crystal; space group; system; functional; remark; valence band maximum below the vacuum level [eV]; experimental value
SrNiF4; -; film, in (010) orientation,, ca. 7 Å thick, in the ordered crystal's own setting; BEEF-vdW; not the ground state; 6.34; -
CdTe; Pmmn; (100) surface, 11.5 Å film; HSE; -; 5.92; CdTe (F-43m): ionisation energy 5.7 eV
ordered SnS0.4Se1.6; C2/m; nanosheet, 2L; PBEsol+D3; -; 6.10; -
ordered Cd0.5Hg0.5S(100) surface; Pna21; 10.8 Å slab; DFT-LDA; -; 5.96; -
BaPb2F5I(100) surface; P4/nmm; 9.0 Å slab; HSE; -; 6.94; -
ordered GaSe0.5S0.5; P-3m1; nanosheet, 3L; PBEsol+D3(BJ); doubtful; 5.42; -
Sn2O3 (tin sesquioxide); -; Bi replacing Sn (6-fold site) in a sheet, substituted fraction x = 1/12; HSE; doubtful; 6.09; -
ordered W0.4Mo0.6Se2; -; Te replacing Se (site 2 of 5) in a sheet, substituted fraction x = 1/20; DFT-LDA; doubtful; 5.53; -
Mg2Pb3S3Se2(11-20) surface; R3m; 8.1 Å slab; TASK; doubtful: the cells may differ in a second way, such as a distortion that only some of them made, so their differences needn't come from the stated change; 5.25; -
TiSiC2(11-20) surface; R3m; 4.8 Å slab; HSE; -; 4.47; -
CdCl2 (cadmium(II) chloride); R-3m; nanosheet, 5L; r²SCAN; -; 8.30; -
NaSrAs(110) surface; F-43m; 15.1 Å slab; optB88-vdW; -; 3.76; -